First-principles data

r²SCAN+rVV10 run on wurtzite gallium nitride, Ni atom occupying a Ga lattice site, 1 out of 18 finished: total magnetic moment per cell = 3 μ_B, maximum atom-resolved spin moment = 1.764 μ_B